Computed values

Crystal & Space group & Theory & Volume [Å³ per atom] \\
\hline
Cu$_{10}$SnGe & C2/m & r2SCAN & 12.6 \\